Calculated properties

Pt2InAs in Pmn21, (100) surface, 3.7 Å film by PBEsol → density of states within about 0.2 eV of the Fermi level 0.638 states/eV per atom
Ba2SrPt3Sb3 in R32, No. 155, (10-10) slab, film thickness 6.8 Å by optB88-vdW → density of states within about 0.2 eV of the Fermi level 0.411 states/eV per atom
Hf3CoPd2Ge3 in Amm2, No. 38, (010) slab, film thickness 17.7 Å by LDA → density of states within about 0.2 eV of the Fermi level 0.535 states/eV per atom
HfZrCN in P4/mmm, No. 123 by PBE → density of states within about 0.2 eV of the Fermi level 0.238 states/eV per atom, mean Fermi velocity 8.470 10⁵ m/s